| formula | symmetry | case | theory | remark | formation energy [eV] |
|---|---|---|---|---|---|
| TiRuNiAl | F-43m | neutral Al-on-Ti antisite, 32-atom cell, from the pure elements | LAK | doubtful: it includes the strain energy of another functional's geometry | -0.09 |
| Sn3Ge13 | Cm, monoclinic | neutral Ge vacancy defect (site 4 of 9), 32-atom cell, Sn-rich | PET-OMat-S (machine-learned potential) | - | 2.13 |
| 1T-SnS2 | - | neutral Sn interstitial, 27-atom cell, S-rich | r2SCAN+rVV10 | doubtful: it includes the strain energy of another functional's geometry | 3.49 |
| Zn3AsBr2I | Pm | neutral I-on-Br antisite (2-fold site), 28-atom cell, from the pure elements | r2SCAN meta-GGA | - | 0.50 |
| CaPd4Al6 | P-6m2, hexagonal | neutral Al interstitial, 33-atom cell, from the pure elements | r2SCAN meta-GGA | - | 1.23 |
| Sr4RuFeO8 | Cmmm, orthorhombic | neutral H interstitial, 28-atom cell, from the pure elements | DFT (PBEsol) | doubtful: the cell isn't fully relaxed | -0.17 |
| FeIr2Rh | Pmm2, orthorhombic | neutral Ir vacancy defect (next to 2 Fe, 6 Ir and 4 Rh), 32-atom cell, from the pure elements | r2SCAN meta-GGA | not the ground state; doubtful | 1.80 |
| ScHfN | P3m1, trigonal | neutral Sc vacancy defect, 27-atom cell, from the pure elements | r2SCAN+SOC | - | 3.37 |
| InSb5Se4Te5 | - | neutral Sb on the Se site (site 1 of 4) in a sheet, 30-atom cell, from the pure elements | PET-OMAD-S+D3(BJ) (machine-learned potential) | - | 0.88 |
| V3W | P4/mmm, tetragonal | neutral W vacancy defect, 32-atom cell, W-rich | r2SCAN+SOC | - | 3.39 |
| Zn2Cr3GaSe8 | R-3m, rhombohedral | neutral Ga on the Cr site, 28-atom cell, from the pure elements | r2SCAN meta-GGA | not the ground state | 0.85 |
| Hg2Zn5Se2Te5 | P1, triclinic | neutral Hg interstitial, 28-atom cell, from the pure elements | HSE06 hybrid DFT | doubtful: it includes the strain energy of another functional's geometry | 2.13 |
| BaLa3Ag4 | P4/mmm, tetragonal | neutral La on the Ba site, 32-atom cell, from the pure elements | r2SCAN meta-GGA | - | -0.31 |
| Ag4BiSb | F-43m | neutral Bi-on-Sb antisite, 48-atom cell, from the pure elements | r2SCAN+rVV10 | doubtful | -0.31 |
| NbWV2S8 | P3m1, trigonal | neutral Li interstitial, 36-atom cell, from the pure elements | rVV10 | - | -2.23 |
| Cd4Zn2Se5Te | Cm | neutral Zn vacancy (next to 2 Se and 2 Te), 36-atom cell, from the pure elements | r2SCAN meta-GGA | - | 3.26 |
| Ni | R-3m, rhombohedral | neutral H interstitial, 27-atom cell, from the pure elements | DFT (PBEsol) | doubtful: it relaxed to a cell whose proportions differ from the given one's by over 8% | -0.09 |
| BaTi4O6 | P4/mmm, tetragonal | neutral Ti vacancy defect (5-fold site), 33-atom cell, from the pure elements | SOGGA11 | doubtful: it includes the strain energy of another functional's geometry | 2.98 |
| ZrTi3C2Se2 | P3m1, trigonal | neutral Ti vacancy defect (site 2 of 3), 32-atom cell, from the pure elements | MACE-MPA-0 (machine-learned potential) | - | 3.57 |
| In8P4As3Sb | Cm, monoclinic | neutral In vacancy defect (site 6 of 8), 32-atom cell, from the pure elements | DFT-LDA | doubtful: it includes the strain energy of another functional's geometry | 3.64 |
| Ba3Sc2NbO9 | P-3m1, trigonal | neutral Ba vacancy defect (site 2 of 2), 30-atom cell, from the pure elements | r2SCAN meta-GGA | - | 10.19 |
| NbAuAl2 | P4/mmm, tetragonal | neutral Al vacancy defect, 32-atom cell, from the pure elements | r2SCAN+SOC | - | 2.18 |
| CdZn6Te7 | R3m, rhombohedral | neutral Te vacancy defect (site 5 of 7), 42-atom cell, from the pure elements | r2SCAN+rVV10+SOC | doubtful: it includes the strain energy of another functional's geometry | 3.49 |
| MnHfAs2 | P-3m1, trigonal | neutral Hf vacancy defect, 32-atom cell, from the pure elements | MACE-MPA-0 (machine-learned potential) | - | 1.98 |